| formula | symmetry | theory | remark | atomic volume [Å^3/atom] |
|---|---|---|---|---|
| FePd2Cu | P4/mmm, #123 | EAM (force field) | doubtful: it relaxed to a cell whose proportions differ from the given one's by over 8% | 13.4 |